Calculated properties

Au1 Ir1 La3 [P-1]; r²SCAN; minimum lanthanum–iridium bond distance d_min 2.88 angstrom; minimum lanthanum–gold bond distance d_min 3.09 angstrom